| Compound | Theory | d_min(Al–Mo), adsorbate Al to surface Mo [Å] | d_min(F–Mo), adsorbate F to surface Mo [Å] | Length of the longest Al-F bond within the adsorbed species [Å] |
|---|---|---|---|---|
| AlF2 adsorbed on Mo(321) | rev-vdW-DF2 | 2.69 | 2.17 | 1.81 |